Simulation summary

the elementary step SiSiSi* + * → Si2* + Si* on Mo(321) was studied in harmonic transition-state theory on rev-vdW-DF2 (remark: this method missed its lab check on barriers; an adsorbate's atoms are at most weakly bonded to each other), where its log10(k_f/s⁻¹) at 200 °C equals 8.7, its log10(k_f/s⁻¹) at 300 °C equals 9.4, its log10(k_f/s⁻¹) at 400 °C equals 9.9 and its log10 k_b (s⁻¹ per site, unit coverages) at 300 °C equals 8.5. Within harmonic transition-state theory on optB88-vdW//rev-vdW-DF2, the reaction CH3CHO* → CH2CHO* + H* on Ru(0001) (remark: the same calculation in rev-vdW-DF2 missed its lab check on barriers) is found to have a log10(k_f/s⁻¹) at 200 °C of 10.3, a log10(k_f/s⁻¹) at 300 °C of 10.8, a log10(k_f/s⁻¹) at 400 °C of 11.1, a log10 k_b (s⁻¹ per site, unit coverages) at 300 °C of 6.9 and a log10 of the probability of reaction per surface impingement from the gas at 300 °C of 0.0.